crystal & symmetry & system & functional & remark & result \\
\hline
CoNiSi4 & P4/mmm & +3% biaxial strain in the (001) plane & PBE & - & electronic density of states near the Fermi level (within about 0.2 eV) 0.179 states/eV per atom \\
cubic SmO & Fm-3m & at 3 GPa & PBEsol & - & electronic density of states near the Fermi level (within about 0.2 eV) 3.612 states/eV per atom; ⟨vF⟩ 0.591 10⁵ m/s; spin polarisation near the Fermi level 95.73 %; largest local magnetic moment (spin contribution) 5.609 Bohr magnetons \\
cubic Si4GeC3 & P-43m & +1% biaxial strain in the (001) plane & PBEsol & doubtful & electronic density of states near the Fermi level (within about 0.2 eV) 0.119 states/eV per atom \\
orthorhombic CoRu & Cmmm & at 6 GPa & r2SCAN & - & electronic density of states near the Fermi level (within about 0.2 eV) 1.042 states/eV per atom; ⟨vF⟩ 4.721 10⁵ m/s; spin polarisation near the Fermi level -19.64 %; largest local magnetic moment (spin contribution) 2.036 Bohr magnetons \\
tetragonal TiAgAl2 & P4/mmm & - & revPBE & - & electronic density of states near the Fermi level (within about 0.2 eV) 0.495 states/eV per atom; ⟨vF⟩ 4.490 10⁵ m/s \\
tetragonal KSn2PCl6 & P4/mmm & - & WC & - & electronic density of states near the Fermi level (within about 0.2 eV) 1.365 states/eV per atom \\
cubic PtPd & Pm-3m & - & r2SCAN & - & electronic density of states near the Fermi level (within about 0.2 eV) 1.082 states/eV per atom; ⟨vF⟩ 5.375 10⁵ m/s \\
hexagonal AlCu & P-6m2 & +1% uniaxial strain along [1-100] & LDA & - & electronic density of states near the Fermi level (within about 0.2 eV) 0.229 states/eV per atom; ⟨vF⟩ 8.242 10⁵ m/s; E(ε) − E(0) 0.524 meV per atom; longitudinal stress in uniaxial tension (+) or compression (−) 1.184 GPa \\
CuPt-ordered InAs0.5Sb0.5 & - & +1% biaxial strain in the (10-10) plane, other dimensions held & PBEsol & doubtful & electronic density of states near the Fermi level (within about 0.2 eV) 0.038 states/eV per atom \\
monoclinic TaInAs & C2 & - & r2SCAN & - & electronic density of states near the Fermi level (within about 0.2 eV) 0.428 states/eV per atom \\
SiSn & Cm & - & r2SCAN & doubtful & electronic density of states near the Fermi level (within about 0.2 eV) 0.033 states/eV per atom \\
cubic platinum silicide & P213 & - & r²SCAN+rVV10 & - & electronic density of states near the Fermi level (within about 0.2 eV) 0.190 states/eV per atom \\